First-principles data

compound & space group & case & theory & remark & electron work function [eV] \\
\hline
Au3Ag2Zn2 & C2/m & (001) surface, 6.3 Å film & HSE06 & doubtful & 4.68 \\